DFT results

Compound & Symmetry & Method & B$_0$ [GPa] \\
\hline
ordered AlSb$_{0.5}$P$_{0.5}$ & R3m & DFT-PBEsol & 66 \\